First-principles data

Compound; Symmetry; Case; Functional; Remark; Result
zirconium cobalt ruthenium silicide (Zr4Co3RuSi4); #2; -; BEEF-vdW; -; calculated band gap 0.00 eV
Co2Cu5 intermetallic; #166; -; MEAM (force field); -; lowest optical phonon at the zone centre (negative if imaginary) 48.74 cm⁻¹
calcium lanthanum silver silicide (CaLaAgSi3); #69; neutral native Si interstitial, 24-site supercell; N12; -; density of states within about 0.4 eV of the Fermi level 0.395 states/eV per atom
HfPt2S3Se3; P3m1; Sb substituting for Se (site 2 of 3), 1 in 12; r2SCAN+rVV10; doubtful; "net spin moment of the cell 0.333 μB; largest spin moment on one atom 0.111 μB"
neptunyl difluoride (NpO2F2); #166; 2D slab, 1L; HSE; -; calculated band gap 3.56 eV
NiAg2Zn5 intermetallic; #139; neutral missing Zn atom (12-fold site), pure-element reservoirs, 32-atom supercell; r²SCAN; -; formation energy 0.08 eV
BaSrLa8Mg2 intermetallic; #139; -; r2SCAN+SOC; -; density of states within about 0.4 eV of the Fermi level 1.318 states/eV per atom
V2MoFe intermetallic; #123; neutral C interstitial, pure-element reservoirs, 32-atom supercell; MACE-MPA-0 (machine-learned potential); -; formation energy -0.39 eV